LaGe in Cmcm by r2SCAN meta-GGA => number of electrons in occupied 4p states per Ge atom 2.7, Ge 4p-band center vs. EF (occupied states) -2.28 eV
PtNi in R-3m by r2SCAN meta-GGA => number of electrons in occupied 3d states per Ni atom 8.7, Ni 3d-band center vs. EF (occupied states) -2.22 eV, number of electrons in occupied 5d states per Pt atom 9.0, Pt 5d-band center vs. EF (occupied states) -3.88 eV
Na2Pa2Te5 in Cmce by r2SCAN+rVV10 => number of electrons in occupied 6d states per Pa atom 2.7, number of electrons in occupied 5f states per Pa atom 1.8, band center ε_5f − E_VBM of occupied Pa states -1.20 eV, number of electrons in occupied 5s states per Te atom 1.7, band center ε_5s − E_VBM of occupied Te states -11.17 eV, number of electrons in occupied 5p states per Te atom 4.4
Au5PtLa6 in Immm by r2SCAN meta-GGA => number of electrons in occupied 5d states per La atom 2.2, La 5d-band center vs. EF (occupied states) -2.46 eV, number of electrons in occupied 4f states per La atom 0.2, La 4f-band center vs. EF (occupied states) -2.15 eV, number of electrons in occupied 5d states per Pt atom 8.9, Pt 5d-band center vs. EF (occupied states) -3.32 eV
Li2CdSiO4 in Pnma by r2SCAN meta-GGA => number of electrons in occupied 4d states per Cd atom 9.9, band center ε_4d − E_VBM of occupied Cd states -6.17 eV, number of electrons in occupied 3p states per Si atom 0.9, band center ε_3p − E_VBM of occupied Si states -3.44 eV, number of electrons in occupied 2p states per O atom 5.3, band center ε_2p − E_VBM of occupied O states -1.97 eV
BiAuBa in I41md by r2SCAN+rVV10 => number of electrons in occupied 6p states per Bi atom 4.3, Bi 6p-band center vs. EF (occupied states) -2.44 eV
MnB2S4O16 in P21/c by r2SCAN+U => number of electrons in occupied 3d states per Mn atom 5.1, band center ε_3d − E_VBM of occupied Mn states -1.69 eV, number of electrons in occupied 2p states per B atom 1.1, band center ε_2p − E_VBM of occupied B states -8.41 eV, number of electrons in occupied 3p states per S atom 1.3, band center ε_3p − E_VBM of occupied S states -7.22 eV
Fe2MgAsO4 in C2/c by r2SCAN+U => number of electrons in occupied 3d states per Fe atom 6.2, Fe 3d-band center vs. EF (occupied states) -4.80 eV, number of electrons in occupied 4s states per As atom 1.7, As 4s-band center vs. EF (occupied states) -9.60 eV, number of electrons in occupied 4p states per As atom 2.1, As 4p-band center vs. EF (occupied states) -5.04 eV